Simulation summary

KCuO<sub>2</sub>(010) grown on AlInN<sub>2</sub>(010) [wurtzite (10-10)] by r2SCAN+rVV10 with HSE06 band edges -> valence offset (film less substrate) 0.17 eV, conduction offset (film less substrate) 0.60 eV
Fm-3m BaO(100) on I41/amd BaCu2O2(001) by r2SCAN+rVV10 with HSE06 band edges -> valence offset (film less substrate) -1.01 eV, conduction offset (film less substrate) -0.37 eV
CdTe(100) grown on AgInTe<sub>2</sub>(001), coincidence cell 2 by HSE06 (remark: not checked against measurements) -> valence offset (film less substrate) -0.39 eV, conduction offset (film less substrate) 0.11 eV
MgMoN<sub>2</sub>(10-12) grown on Cu<sub>2</sub>ZnGeTe<sub>4</sub>(100) by r2SCAN+rVV10 with HSE06 band edges -> valence offset (film less substrate) 0.01 eV, conduction offset (film less substrate) 0.90 eV
P-4m2 Ga2AsP(100) [zincblende (110)] on P-4m2 InGaP2(112) [zincblende (110)], fit 3 by HSE06 (remark: not checked against measurements) -> valence offset (film less substrate) 0.16 eV, conduction offset (film less substrate) 0.13 eV
ScNiBi(110) grown on KO(010) by r2SCAN+rVV10 with HSE06 band edges -> valence offset (film less substrate) 3.00 eV, conduction offset (film less substrate) -1.04 eV
Bi<sub>2</sub>GeTe<sub>4</sub>(0001) grown on Bi<sub>2</sub>O<sub>2</sub>Se(103) by r2SCAN+rVV10 with HSE06 band edges -> valence offset (film less substrate) 0.28 eV
CrN(100) grown on YCuS<sub>2</sub>(100) by r2SCAN+rVV10 with HSE06 band edges -> valence offset (film less substrate) 0.07 eV, conduction offset (film less substrate) -0.96 eV
CaSe(100) grown on AgInSe<sub>2</sub>(101) by r2SCAN+rVV10 with HSE06 band edges -> valence offset (film less substrate) -0.09 eV, conduction offset (film less substrate) 1.87 eV
Mg<sub>2</sub>GeO<sub>4</sub>(111) grown on InGaO<sub>3</sub>(0001) by r2SCAN+rVV10 with HSE06 band edges -> valence offset (film less substrate) 0.51 eV, conduction offset (film less substrate) 2.46 eV
Ge<sub>2</sub>ON<sub>2</sub>(110) grown on As<sub>2</sub>Te<sub>3</sub>(001) by r2SCAN+rVV10 with HSE06 band edges -> valence offset (film less substrate) -1.98 eV, conduction offset (film less substrate) 1.81 eV
MgO(100) grown on SrY<sub>2</sub>O<sub>4</sub>(100) by r2SCAN+rVV10 with HSE06 band edges -> valence offset (film less substrate) -0.57 eV, conduction offset (film less substrate) 0.82 eV
Sr<sub>2</sub>ZnN<sub>2</sub>(001) grown on SmSI(0001) by r2SCAN+rVV10 with HSE06 band edges (remark: 4f levels left out) -> valence offset (film less substrate) 2.30 eV, conduction offset (film less substrate) 0.74 eV
Cu<sub>3</sub>VS<sub>4</sub>(110) grown on TcP<sub>3</sub>(100) by r2SCAN+rVV10 with HSE06 band edges -> valence offset (film less substrate) -0.35 eV, conduction offset (film less substrate) 0.70 eV
AgI(100) grown on HgCdTe<sub>2</sub>(001) [zincblende (100)] by r2SCAN+rVV10 (remark: not checked against measurements) -> valence offset (film less substrate) -0.07 eV, conduction offset (film less substrate) 1.43 eV
t-HfO<sub>2</sub>(101) grown on Y<sub>3</sub>TaO<sub>7</sub>(110) by r2SCAN+rVV10 with HSE06 band edges -> valence offset (film less substrate) -0.33 eV, conduction offset (film less substrate) 0.91 eV
Li<sub>3</sub>NbO<sub>4</sub>(110) grown on InGaP<sub>2</sub>(100) [zincblende (110)] by r2SCAN+rVV10 with HSE06 band edges -> valence offset (film less substrate) -2.55 eV, conduction offset (film less substrate) 1.15 eV
Cu<sub>2</sub>ZnGeSe<sub>4</sub>(103) grown on AgAlS<sub>2</sub>(103) by r2SCAN+rVV10 with HSE06 band edges -> valence offset (film less substrate) 1.36 eV, conduction offset (film less substrate) -1.04 eV
BaWO<sub>4</sub>(001) grown on K<sub>3</sub>As(10-11) by r2SCAN+rVV10 with HSE06 band edges -> valence offset (film less substrate) -4.87 eV, conduction offset (film less substrate) 0.62 eV
SeO<sub>2</sub>(100) grown on SrCaSn(001) by r2SCAN+rVV10 with HSE06 band edges -> valence offset (film less substrate) -2.81 eV, conduction offset (film less substrate) 1.59 eV
C2/m As2Te3(001) on R3m InGaZnO4(11-20) by r2SCAN+rVV10 with HSE06 band edges -> valence offset (film less substrate) 2.07 eV, conduction offset (film less substrate) -0.25 eV
BiTaO<sub>4</sub>(010) grown on cubic BN(110) by r2SCAN+rVV10 with HSE06 band edges -> valence offset (film less substrate) 1.92 eV, conduction offset (film less substrate) 0.34 eV
RbLuS<sub>2</sub>(10-14) grown on BaTiF<sub>6</sub>(01-12) by r2SCAN+rVV10 with HSE06 band edges -> valence offset (film less substrate) 4.99 eV, conduction offset (film less substrate) 1.58 eV
Pd<sub>3</sub>P<sub>2</sub>S<sub>8</sub>(0001) grown on BAs(111)B by r2SCAN+rVV10 with HSE06 band edges -> valence offset (film less substrate) -1.94 eV, conduction offset (film less substrate) -1.17 eV